First-principles data

Si₀.₅Ge₀.₅(100) (2×1) with a single Cl on each atom of every dimer versus amorphous SiO₂, 4.1 OH/nm², initial uptake of GeCl4 with no inhibitor, p_precursor = 10 Pa; transition-state theory on rev-vdW-DF2//r²SCAN+rVV10 (no better than guessing on published processes) (remark: this method missed its lab check on sticking probabilities; first steps on ideal surfaces, not a film's selectivity; one patch of a glass that a learned potential made; the limits are for a further step that takes 1 s or no time; the reference surface relaxed to a lower form; the slab has a lower form; this approach missed its lab check on selectivity; uptake on Cl-terminated SiGe may be too low; uptake on SiO2 may be too high); lower limit of log10 of the uptake rate on Cl-terminated SiGe over that on SiO2 (400 °C): -14.8; lower limit of log10 of the uptake rate on Cl-terminated SiGe over that on SiO2 (500 °C): -14.4; lower limit of log10 of the uptake rate on Cl-terminated SiGe over that on SiO2 (600 °C): -14.2; upper limit of log10 of the uptake rate on Cl-terminated SiGe over that on SiO2 (400 °C): -13.2; upper limit of log10 of the uptake rate on Cl-terminated SiGe over that on SiO2 (500 °C): -11.4; upper limit of log10 of the uptake rate on Cl-terminated SiGe over that on SiO2 (600 °C): -10.0